First-principles data

The (110) surface of ScHfN2 [P4/mmm] (9.0 Å film) was studied in DFT-LDA, where its electronic DOS in a window of about ±0.2 eV centered on the Fermi energy equals 0.190 states/eV per atom. Pb substituting for Si in CaAl2Si2 [P63/mmc, No. 194] (substituted fraction x = 1/12) was studied in r2SCAN meta-GGA, where its a-axis lattice constant equals 4.173 Å, its c equals 14.34 Å, its mean distance between the dopant and its 4 nearest neighbours equals 2.760 Å and its change in cell volume per atom equals 2.240 %. Re substituting for Mn in W2MnB2 [P4/mbm, No. 127] (substituted fraction x = 1/6) was studied in DFT-LDA (remark: not the ground state), where its electronic DOS in a window of about ±0.4 eV centered on the Fermi energy equals 0.575 states/eV per atom, its DOS spin polarization near E_F equals 12.76 %, its cell spin magnetic moment equals 9.075 μ_B and its largest local magnetic moment (spin contribution) equals 1.680 μ_B. Within SOGGA, Zn substituting for Li (next to 1 As, 3 Li and 2 Sb) in ordered CsLi2As0.5Sb0.5 [Pmm2, No. 25] (substituted fraction x = 1/16) is found to have a calculated largest energy gap near the Fermi level of 0.627 eV and a calculated highest occupied to lowest unoccupied eigenvalue gap of 0.000 eV.